DFT results

We ran PBEsol on ordered GaAs₀.₈Sb₀.₂ [Imm2] (+1.5% (010) biaxial strain) and found that its mean in-plane stress, positive in tension is 2.001 GPa.
We ran PBEsol on ScCu₂AlO₄ [C2/m] (+1.5% (001) biaxial strain) and found that its mean in-plane stress, positive in tension is 4.663 GPa.
When ordered In₁.₅Ga₁.₅N₂Sb [Cm] (+3% (100) biaxial strain) is calculated with r2SCAN+rVV10, the mean in-plane stress, positive in tension is 3.012 GPa.
When HgGeSe₂ [Pmn2₁] (-2.4% (001) biaxial strain) is calculated with PBEsol, the mean in-plane stress, positive in tension is -0.392 GPa.
We ran PBEsol on SrHfSb2Te2 [P4mm] (-1.5% biaxial strain in the (100) plane) and found that its mean in-plane stress, positive in tension is -1.125 GPa.
We ran rev-vdW-DF2 on PdSeS [Pca2₁] (+3% (010) biaxial strain) and found that its mean in-plane stress, positive in tension is 2.210 GPa.
When ordered Ge₁.₅Si₁.₅N₄ [P6̄] (+2% (0001) biaxial strain) is calculated with PBEsol, the mean in-plane stress, positive in tension is 9.026 GPa.
When emplectite (CuBiS₂) (+3.6% (001) biaxial strain) is calculated with PBE (remark: doubtful), the mean in-plane stress, positive in tension is 2.024 GPa.